crystal & system & method & remark & smallest interatomic distance between non-bonded adsorbate H and surface Ga atoms [Å] & maximum adsorption-induced Si–H bond length change [Å] \\
\hline
SiH4 on an amorphous InGaZnO4 film surface with [OH] = 6.9 nm⁻² & intact molecule, surface coverage 0.86 nm^-2 & r²SCAN+rVV10 & one small patch, and a learned potential made the glass; the surface is metastable, as it has a lower form & 2.47 & -0.008 \\